r²SCAN, for the best-conducting or the mean polarisation predicts that CaNd3Sc4Te8 [P63mc] (remark: above a zero of ε1 at 1.97 eV that is too damped to count) has a lowest plasmon excitation energy (polarization-averaged or polarized along the best-conducting direction) of 15.50 eV. r²SCAN+rVV10 predicts that trigonal AgScS2 [P3m1] has an atomic volume of 20.6 Å^3/atom. G0W0 from r²SCAN predicts that Co3Se4 [C2/m] (start: r²SCAN) has an excited-electron lifetime at 2 eV from one-shot GW of 3.3 fs, an inelastic mean free path (IMFP) of 2 eV electrons from G₀W₀ of 1.2 nm, a G0W0 quasiparticle lifetime of holes 2 eV below the Fermi level of 2.7 fs, a hole IMFP at 2 eV (G0W0) of 0.3 nm and an inelastic mean free path (IMFP) of 5 eV electrons from G₀W₀ of 2.3 nm. HSE06 predicts that orthorhombic CuCl2 [Pbam] has a computed direct band gap of 2.61 eV.